Task: estimate the r2SCAN+rVV10 result for In_Sn in free-standing monolayer 1T-SnSe2.
Answer: equilibrium charge state at midgap -1 e

Task: estimate the r2SCAN ΔSCF result for an In atom (neighbours O at 2.08, 2.22, 2.23 and 2.36 Å; H at 1.72 Å; nearest metal Zn at 2.93 Å; 1.72 Å from the defect) at an O vacancy holding two H (charge 0; as two H on metals; the missing O was bonded to 1 In and 2 Ga; nearest metals Ga at 2.0 Å, Ga at 2.0 Å, In at 2.4 Å, Zn at 2.9 Å and Zn at 3.0 Å) in amorphous InGaZnO4 (remark: not checked against measurements; a learned potential made the glass).
Answer: In 3d BE shift vs. mean In BE of the defect-free film 0.08 eV

Q: What does DD-RSH-CAM give for Sr on Hf's site in monoclinic HfO2 (space group P21/c)?
A: The r_min(Sr–O), charge state q = +2 is 2.29 Å, the displacement of Sr from the lattice site in charge state +2 is 0.74 Å, the r_min(Sr–O), charge state q = +1 is 2.24 Å, the displacement of Sr from the lattice site in charge state +1 is 0.24 Å, the r_min(Sr–O), charge state q = 0 is 2.26 Å and the displacement of Sr from the lattice site in charge state 0 is 0.18 Å.

Task: estimate the r2SCAN+rVV10 result for a shorted capacitor of wurtzite Al0.86Sc0.14N (0001) between Cu(111) electrodes (8 cation planes thick, ordered alloy with zigzag chains of the rarer cation, fcc Cu strained to fit the film, abrupt single-domain model) (remark: this method missed its lab check; includes any change in the interface's bonding).
Answer: electron barrier change ΔΦ_n upon polarization switching (away from the electrode minus toward it) 0.10 eV, n-type SBH difference between polarization states (away from minus toward the electrode, scaled to large film thickness) 0.10 eV and λ_eff 0.004 Å

Q: What does ωB97X-D3(BJ) give for gaseous AgCl(N2) (name: chloro(dinitrogen)silver)?
A: The ZPE correction is 0.226 eV, the lowest harmonic vibrational frequency is 60 cm-1 and the highest harmonic frequency ω_max is 2502 cm-1.

Q: What does HSE give for a Ge dangling bond (backed by three Ge) with added H near the interface of nitrided GeO2 on Ge(001) (0.9 Å deep in Ge, measured from interface 1) (remark: one site in one model; a lower structure may be missing; not checked against measurements)?
A: The energy gain on capture of a free H atom (positive if bound) without change of the charge state 0 is 3.03 eV, the hydrogen binding energy referenced to the free atom for a Fermi level at the germanium valence band edge (positive when bound) is 3.03 eV, the E_bind (isolated H atom reference, E_F = E_V + E_g/2 of Ge, > 0 if bound) is 2.70 eV and the hydrogen binding energy referenced to the free atom for a Fermi level at the germanium conduction band edge (positive when bound) is 2.37 eV.

Q: What does DD-r2SCAN give for tellurium at the oxygen position in low quartz (SiO2) (μ_tot(q = +1) = 1 μB, μ_tot(q = 0) = 0 μB)?
A: The mass-weighted displacement ΔQ between charge states +1 and 0 is 2.10 amu^½ Å and the largest single-atom relaxation between charge states +1 and 0 is 0.14 Å.

Task: estimate the r²SCAN result for Si segregant at the Ti-terminated Cu(111)/TiN(111) coincidence interface (ground-state solute site, one solute per 0.66 nm² of interface, lattice-matched at 4:3 surface cells with a 30° twist, TiN strained by -2.4% and -2.4%) (remark: an idealized interface, with no sites tried inside the TiN).
Answer: nearest Cu neighbor distance of the Si solute 2.36 Å, nearest Ti neighbor distance of the Si solute 2.73 Å, Bader charge on the Si solute atom -0.39 e, Hirshfeld-partitioned magnetic moment of solute Si 0.00 μ_B and Voronoi cell volume of the Si solute 12.0 Å3

Task: estimate the r2SCAN+rVV10 result for bare buckled-dimer Si(100), p(2×2) cell, following fluorine adsorption to 10.2 × 10¹⁴ cm⁻² (1.18 nm² surface cell) (remark: a rebuilt layer, which a real surface needn't reach; from a provisional projection).
Answer: ICOHP_avg,before of retained Si–Si back bonds for surface Si that ends up bonded to 1 added F -5.59 eV and mean ICOHP of remaining silicon–silicon back bonds after the modification at surface Si attached to 1 added F -5.57 eV

Q: What does PBEsol ΔSCF on r2SCAN+rVV10 geometries give for a Zr atom (in C7H12NOZr; bonded to O, N and 5 C, and to 2 O of the surface) of the adsorbed product of the step O-Zr(C5H5)(NMe2)2* + H2O → O-Zr(C5H5)(NMe2)(OH)* + HNMe2 (earlier: ZrCp(NMe2)3 binds at O-H and loses NMe2 as HNMe2) on hydroxylated (-111) surface of monoclinic ZrO2 with 4.5 bridging OH groups per nm² (adsorption density 0.75 nm⁻²) (remark: its lab check passed, but had no case like this; its calibration, in a metal, may not carry over; the product may have lower forms; less sure for a transition metal in a compound)?
A: The Zr 3d5/2 XPS peak position on a binding-energy scale zeroed at the adsorbate-free surface's vacuum level and calibrated with one measured line is 185.61 eV.

Task: estimate the optB88-vdW//rev-vdW-DF2 result for loss of one H atom from adsorbed SiHOCH3 to the surface, forming SiOCH3* and H*, on Si-terminated TaSi2(10-12) (remark: the same calculation in rev-vdW-DF2 missed its lab check; the surface itself rearranges).
Answer: E_a from the adsorbed reactant 0.21 eV

Q: What does rev-vdW-DF2 give for S_ad on the (0001) face of Ru (most favorable site, 1.7 S atoms nm⁻²) (remark: this method missed its lab check on pure metals)?
A: The S adsorption energy E_ads referenced to gas-phase H2S minus H2 (negative values are exothermic) is -2.67 eV.

Task: estimate the HSE06-D3(BJ) on r2SCAN+rVV10 geometries result for a parallel bilayer of HfSe2 on GaSe in AbbA AbC stacking (registry given bottom first, anions in caps, strained to a shared lattice constant a) (remark: not checked against measurements).
Answer: ΔV (top vacuum − bottom vacuum) -78.4 mV

Task: estimate the rev-vdW-DF2//r2SCAN+rVV10 result for the reaction Mo(CO)6 → Mo(CO)5* + CO at a full inhibitor layer of iodoethane (bound by EtI + H* → C2H5* + HI; 4.5 per nm²), less one molecule per cell, on amorphous Al2O3 with 7.2 OH per nm² (1.11 nm² cell) (remark: not checked against measurements; one patch of a glass that a learned potential made; the separated products may be too high; the slab has a lower form).
Answer: overall reaction energy, separated reactants to separated products 0.71 eV

Q: What does r²SCAN give for an In atom (neighbours O at 2.14, 2.16, 2.18, 2.21, 2.22 and 2.44 Å; nearest metal In at 3.20 Å; 5.08 Å from the defect) at an O vacancy (charge +1; the missing O was bonded to 2 In and 2 Zn; nearest metals Zn at 1.7 Å, In at 2.3 Å, In at 2.8 Å, Zn at 3.1 Å and Ga at 3.1 Å) in amorphous phase of In-Ga-Zn-O with 1:1:2 cation stoichiometry (remark: a learned potential made the glass; it may ionize in a larger cell; this form is never the stable one in HSE06)?
A: The N_s↑ − N_s↓ in the atom's PAW sphere is 0.004 electrons, the p contribution to the atom's net spin in its projector augmented-wave (PAW) sphere is 0.001 electrons and the on-site d spin population (PAW sphere) is 0.000 electrons.

Task: estimate the RPBE//rev-vdW-DF2 result for CH3NH2/HfN(100) with mixed Hf/N termination (remark: the same calculation in rev-vdW-DF2 missed its lab check on binding energies; the program warned about an electronic state).
Answer: G_ads (harmonic), 10 Pa, 200 °C 0.68 eV, G_ads (harmonic), 10 Pa, 300 °C 0.92 eV and G_ads (harmonic), 10 Pa, 400 °C 1.15 eV

Task: estimate the r²SCAN result for an O atom (bonded to 3 In and 1 Ga; 3.48 Å from the defect) at an O vacancy (charge 0; the missing O was bonded to 1 In and 2 Ga; nearest metals Ga at 1.5 Å, Ga at 1.6 Å, In at 2.3 Å, In at 3.5 Å and Ga at 3.6 Å) in amorphous indium gallium oxide with an atomic In:Ga ratio of 1:1 (remark: not checked against measurements; a learned potential made the glass; includes a lasting rearrangement of the glass; with the core hole its sign may differ).
Answer: O 1s binding energy shift in the initial-state approximation, relative to the O mean in the pristine film 0.10 eV and ΔE_B(O 1s, initial state) with respect to the same site in the defect-free cell -0.09 eV

Q: What does r2SCAN ΔSCF on r2SCAN+rVV10 geometries give for a Si atom (in C4H12NSi; bonded to 2 C and N, and to Ge of the surface) of reacted SiMe2(NMe2)2 (split into C4H12NSi (on Ge and Si) and C2H6N (on Si)) on (100)-oriented Si0.5Ge0.5 with a bare surface (tilted dimers, p(2×2) superstructure) (adsorption density 0.82 nm⁻²) (remark: not checked against measurements; one random arrangement of the alloy; other products may be lower)?
A: The Si 2p3/2 BE shift vs. Si bonded to 2 N and 2 C in Me2Si(NMe2)2(g) is 0.13 eV, the initial-state part of the Si 2p3/2 shift (relative to Si bonded to 2 N and 2 C in gaseous SiMe2(NMe2)2) is 2.42 eV and the final-state (screening) part of the Si 2p3/2 shift (relative to Si bonded to 2 N and 2 C in gaseous SiMe2(NMe2)2) is -2.29 eV.

Q: What does PBEsol on r2SCAN+rVV10 geometries give for rutile TiO2 with 1 Sc for Ti and 1 interstitial Li in 8 formula units (lowest arrangement found, stress-free, space group P1, the ideal rutile cell's axes a ≤ b) (remark: this method missed its lab check)?
A: The a-axis high-frequency permittivity ε_∞ is 6.30, the b-axis optical permittivity is 6.54 and the optical dielectric constant along the c axis is 7.62.

Q: What does r²SCAN give for orthorhombic NiSi (space group Pnma, #62) (structure type MnP, lattice parameters b < a < c, [001] tensile test under uniaxial stress conditions)?
A: The volumetric strain at a tensile strain of 14% is 3.6 %, the volumetric strain at a tensile strain of 15% is 3.9 %, the volumetric strain at a tensile strain of 15.3% is 4.0 %, the volumetric strain at a tensile strain of 15.6% is 4.0 %, the volumetric strain at a tensile strain of 16.2% is 4.2 % and the volumetric strain at a tensile strain of 17.5% is 4.0 %.

Q: What does harmonic transition-state theory on rev-vdW-DF2 give for Mo(NH)F* → Mo(NH)* + F* on the Mo/N-terminated β-Mo2N(001) surface (remark: this method missed its lab check on barriers)?
A: The decadic logarithm of the forward rate coefficient in s⁻¹ at 200 °C is -1.0, the decadic logarithm of the forward rate coefficient in s⁻¹ at 300 °C is 1.4 and the decadic logarithm of the forward rate coefficient in s⁻¹ at 400 °C is 3.2.

Q: What does rev-vdW-DF2 give for the reaction Al(CH3CH(CH2)CH3)2(N(CH3)2)* → Al(CH3CH(CH2)CH3)(N(CH3)2)* + CH3CH(CH2)CH3* on Al-terminated Al3Ta(110) (remark: the saddle is mainly another motion than the bond's breaking)?
A: The breaking Al-C bond distance at the TS is 2.08 Å, the rigid-slab imaginary frequency at the first-order saddle point, given as a positive number is 16 cm-1, the Q_ads^TS (Bader, net) is -0.60 e and the zero-point energy correction to the forward activation energy is 0.01 eV.

Task: estimate the r2SCAN+rVV10 on rescaled r2SCAN geometries result for interstitial F in TiAl3 (space group I4/mmm) (under 1 bar of F2, if no compound forms) (remark: not checked against measurements; beyond the dilute limit, so only a formal value).
Answer: log10 of the fluorine solubility (atoms per host atom) at 100 °C 16.0, log10 of the fluorine solubility (atoms per host atom) at 400 °C 7.1 and log10 of the fluorine solubility (atoms per host atom) at 800 °C 3.1

Q: What does r2SCAN on r2SCAN+rVV10 geometries give for a C atom (in C9H24HfN3; bonded to 3 H and C; one of 3 alike) of the adsorbed product of the step Hf(NEtMe)4 → Hf(NEtMe)3* + NEtMe* on bare wurtzite ZnO(10-10) (coverage 0.75 per nm²) (remark: the product may have lower forms)?
A: The ground-state Bader charge of C is 0.03 e, the Bader charge of C with the core hole (hole charge included) is -1.10 e, the adsorbate Bader electron gain in the core-hole state (overstates charge transfer) is 0.19 and the CLS_max − CLS_min for C 1s over like atoms (initial state) is 0.24 eV.

Q: What does scalar-relativistic r2SCAN give for an isolated In⁰–Au⁰ atom pair (for the lowest-energy unrestricted determinant found)?
A: The excess of α over β electrons at an interatomic distance of 0.4 Å is 0.00, the excess of α over β electrons at an interatomic distance of 0.45 Å is 0.00, the excess of α over β electrons at an interatomic distance of 0.5 Å is 2, the excess of α over β electrons at an interatomic distance of 0.7 Å is 2, the excess of α over β electrons at an interatomic distance of 0.8 Å is 2 and the excess of α over β electrons at an interatomic distance of 0.9 Å is 2.

Q: What does r2SCAN+rVV10 give for a Nb atom (bonded to 5 Cl, and to 3 Rh of the surface) of intact adsorbed NbCl5 on clean Rh(111) (adsorption density 1.01 nm⁻²) (remark: at best metastable, as a reacted form is lower)?
A: The shortest Nb–Cl bond length is 2.36 Å, the longest Nb–Cl bond length is 2.65 Å, the min. Nb-Rh bond length (to surface) is 2.41 Å, the longest Nb–Rh(surf) bond length is 2.87 Å and the vertical position with respect to the top non-H surface atom prior to adsorption is 2.2 Å.

Q: What does transition-state theory on rev-vdW-DF2//r2SCAN+rVV10 give for the reaction N-H* + Hf(NO3)4 → N-Hf(NO3)3* + HNO3 on NH2/NH3-terminated AlN(0001), with NH2 on 3/4 and NH3 on 1/4 of the topmost Al atoms (1.00 nm² supercell, gas pressure 10 Pa) (remark: this method missed its lab check on sticking probabilities; a higher saddle may lie on the way; an upper limit; the adsorbed molecule has a nearly broken bond; the polar slab has an unscreened field)?
A: The Arrhenius activation energy of the surface reaction starting from the adsorbed state at 250 °C is 1.63 eV and the log k (base 10, k in s⁻¹) for the surface reaction from the adsorbed state at 250 °C is -2.1.

Task: estimate the ωB97M-V//ωB97X-D3(BJ) result for the gas-phase dissociative electron attachment e⁻ + SnMe → Sn + CH3⁻ (remark: not checked against measurements; an atom's spin-orbit lowering may be too small).
Answer: 0 K thermochemical limit for the reaction 2.21 eV

Q: What does r2SCAN+rVV10 give for the reaction SiH2Cl2(g) + H* → SiH2Cl* + HCl(g) (exchange with a surface group; the two bonds swap partners) at a surface Si atom at a step's edge on hydrogen-covered (000-1) face of 4H-SiC with bilayer-high surface steps (2.62 nm² surface cell)?
A: The Bader charge of reacting H (TS) is -0.12 e and the Bader charge of reacting Cl (TS) is -0.53 e.

Q: What does HSE give for a Si atom (bonded to 4 Si at 2.29 to 2.40 Å; 1.0 Å into the Si from the interface) in a stack of (001)Si/SiO2 structure (model no. 4) (remark: one small model of the interface)?
A: The net charge on Si from ground-state IAO population analysis is -0.10 e.

Q: What does r2SCAN-D4//ωB97X-D3(BJ) give for the gas-phase ion-pair formation e⁻ + Te(NMe2)2 → Te(NMe2)⁺ + NMe2⁻ + e⁻ (remark: not checked against measurements)?
A: The 0 K thermochemical limit for the reaction is 8.52 eV.

Q: What does RPBE//rev-vdW-DF2 give for the reaction Zn(C2H5)2F* + MoOF3* → MoO(C2H5)F3* + Zn(C2H5)F* on Mo(110) (remark: a bond is so stretched that an adsorbate may be little more than its pieces; the barrier may be far too high, as the path may not begin at the reactant's lowest pose; only an estimate, as no saddle converged)?
A: The E_act vs. separately adsorbed reactants is 1.59 eV.